Calculated properties

vdW-DF-C09 predicts that W2S3Te (Pm) has a volume of 19.6 Å³/atom.
SCAN+rVV10 predicts that CsBaBr3 (I4/mcm) (remark: doubtful) has a hole mass (harmonic mean over directions) of 1.859 m_e.
LAK gives AlSbO3 (R3m) a volume of 11.7 Å³/atom.
AM05 predicts that Mo2HfTaP4 (Amm2) has a formation energy of -0.92 eV/atom.
MACE-MPA-0 (machine-learned potential) gives InTi (P4/mmm) a volume of 19.1 Å³/atom.
EAM (force field) predicts that L12 Pt3Ti (Pm-3m) (remark: without LO-TO splitting) has a highest zone-center phonon frequency of 240 cm-1.
DFT (PBEsol) gives AgPtW (P4/nmm) (-1.2% (001) biaxial strain) a calculated band gap of 0.00 eV.
r2SCAN meta-GGA gives NiCu5Pt2 (I4/mmm) (-2% (100) biaxial strain) (remark: doubtful: the average over energy may be far from the value at the Fermi level itself, and can even change the other way) a density of states within about 0.2 eV of the Fermi level of 0.679 states/eV per atom.
HSE06 hybrid DFT predicts that RbPCl6 (C2/m) has a calculated smallest direct gap of 3.378 eV and a hole mass (harmonic mean over directions) of 1.880 m_e.
PBEsol on HSE06 bands with spin–orbit coupling gives SnSi5 (I-4m2) (uniaxially strained by +3% along [001]) a hole mobility at 300 K (mean over directions) of 4319 cm²/(V s) and a hole mobility at 300 K (across the stress, on average) of 4373 cm²/(V s).
r2SCAN meta-GGA gives aluminum nitride (AlN) (-2.4% equibiaxial strain in (11-20), other strain components zero) a mean distance to the nearest neighbour of 1.854 Å, a shortest distance from Al to its first shell of neighbours of 1.854 Å and a longest distance from Al to its first shell of neighbours of 1.867 Å.
revTPSS gives AgSbS (C2/m) (under 6 GPa) a calculated band gap of 0.00 eV.